DFT results

transition-state theory on ωB97M-V//r2SCAN+rVV10 predicts that the reaction O-H* + HfCl4 → O-HfCl3* + HCl at a full inhibitor layer of methanesulfonic acid (bound by MeSO3H + OH* → CH3SO3* + H2O; 3.4 per nm²), less one molecule per cell, on amorphous SiO2 with 4.1 OH/nm² (A = 1.45 nm², P = 10 Pa) (remark: not checked against measurements; one patch of a glass that a learned potential made; the slab has a lower form; with estimated vibrations) has a log10 of the net rate per site in s⁻¹ at 150 °C, for this reaction in the absence of competing ones of 1.8, a log10 of the net rate per site in s⁻¹ at 250 °C, for this reaction in the absence of competing ones of 3.4 and a log10 of the net rate per site in s⁻¹ at 350 °C, for this reaction in the absence of competing ones of 2.9.